DFT results

Compound & System & Method & Remark & Result \\
\hline
an O vacancy with added 2 H near the interface of Al2O3 on Si(001) & 0.2 Å into the amorphous Al2O3 from interface 1, the upper (001) face of Si against Al2O3 & DFT-HSE06 & one site in one model; the passivant doesn't stay bonded at the defect; its depth differs with its charge & total spin moment in charge state +2 0.00 μ_B \\
unsaturated bond on a Ga atom bonded to three N atoms, close to the interface of SiO2 on GaN(1-100) & 0.7 Å into the GaN from interface 2 & DFT-HSE06 & one site in one model & total spin moment in charge state 0 1 μ_B; nearest-neighbour distance of the Ga atom (Ga–N), q = 0 1.997 angstrom; intrinsic atomic orbital charge, Ga atom, q = 0 0.59 e; Hirshfeld spin on the main spin-bearing atom, Ga, q = 0 0.52 μ_B \\
an O vacancy with added N near the interface of amorphous HfO2 on amorphous InGa3Zn2O8 & 2.5 Å into the amorphous InGa3Zn2O8 from interface 1 & DFT-HSE06 & one site in one model & total spin moment in charge state -1 0.00 μ_B; nearest-neighbour distance of the N atom (N–Ga), q = -1 1.844 angstrom; intrinsic atomic orbital charge, N atom, q = -1 -1.08 e \\
near-interface H interstitial at coherently strained Al0.25Ga0.75N on GaN(0001) & 2.5 Å into the Al0.25Ga0.75N from interface 1, the Ga face, (0001), of GaN against Al0.25Ga0.75N, bonded to 1 Ga + 1 N at charge +1, bonded to 1 Al + 2 Ga at charge -1 & DFT-HSE06 & one site in one model & total spin moment in charge state -1 0.00 μ_B; nearest-neighbour distance of the H atom (H–Al), q = -1 1.758 angstrom; intrinsic atomic orbital charge, H atom, q = -1 -0.27 e \\
near-interface N dangling bond back-bonded to two Ga and one Al for Si3N4 on polar Al0.25Ga0.75N faces & 1.0 Å into the Al0.25Ga0.75N from interface 2, the N face, (000-1), of Al0.25Ga0.75N against Si3N4 & DFT-HSE06 & one site in one model; the defect moves or rebonds away from this site & total spin moment in charge state +1 0.00 μ_B; nearest-neighbour distance of the N atom (N–Si), q = +1 1.777 angstrom; intrinsic atomic orbital charge, N atom, q = +1 -0.95 e \\
interstitial hydrogen near the Si(001)/SiO2 interface (model 3) & 8.3 Å into the Si from interface 1, bonded to 2 Si at charge +1, bonded to 1 Si at charge -1 & DFT-HSE06 & one site in one model & total spin moment in charge state +1 0.00 μ_B; nearest-neighbour distance of the H atom (H–Si), q = +1 1.589 angstrom; intrinsic atomic orbital charge, H atom, q = +1 -0.13 e \\
Ge dangling bond bonded to two Si atoms and one Ge atom near the interface between SiO2 and fully relaxed Si0.75Ge0.25(001) & 1.4 Å into the Si0.75Ge0.25 from interface 1 & DFT-HSE06 & one site in one model & total spin moment in charge state -1 0.00 μ_B; nearest-neighbour distance of the Ge atom (Ge–Si), q = -1 2.396 angstrom; intrinsic atomic orbital charge, Ge atom, q = -1 -0.24 e \\
extra carbon atom in an interstitial position near the SiO2/SiC(1-100) boundary (4H polytype) & 0.1 Å into the amorphous SiO2 from interface 1, bonded to 1 C + 1 O + 1 Si at charge +2, bonded to 1 C + 3 Si at charge -2 & DFT-HSE06 & one site in one model & total spin moment in charge state 0 0.00 μ_B; nearest-neighbour distance of the C atom (C–O), q = 0 1.212 angstrom; intrinsic atomic orbital charge, C atom, q = 0 0.06 e \\
V_Si near the interface of Si0.75Ge0.25 grown pseudomorphically on Si(001) & 4.8 Å into the Si0.75Ge0.25 from interface 1, at a site bonded to 4 Si & DFT-HSE06 & one site in one model & total spin moment in charge state -2 0.00 μ_B; smallest Si-Si interatomic distance across the vacant site (charge state -2) 2.58 angstrom \\
one Cl atom on free-standing pristine monolayer 1H-WS2 & where it lands & RPBE-D3(0) on r2SCAN+rVV10 geometries & - & total magnetic moment μ_tot (spin contribution) 1 μ_B \\
N_O+F near the a-SiO2/a-InGaZnO4 interface (model 2) & 6.4 Å into the amorphous InGaZnO4 from interface 1 & DFT-HSE06 & one site in one model; its depth differs with its charge & total spin moment in charge state -1 1 μ_B; Hirshfeld spin on the main spin-bearing atom, N, q = -1 0.76 μ_B \\
an adatom of N on free-standing monolayer 1T-SnS2 & - & DFT-HSE06 & the same atoms are lower as another defect; such sites, shapes and spins missed their lab check & total magnetic moment (spin only) in charge state +2 1 μ_B; shortest N–S interatomic distance at charge +2 1.65 angstrom; out-of-plane height of N above the monolayer's outer atomic plane in the +2 charge state 1.01 angstrom; Bader charge of N for the defect in charge state +2 -1.14 e; shortest N–S interatomic distance at charge +1 1.51 angstrom; out-of-plane height of N above the monolayer's outer atomic plane in the +1 charge state 0.46 angstrom \\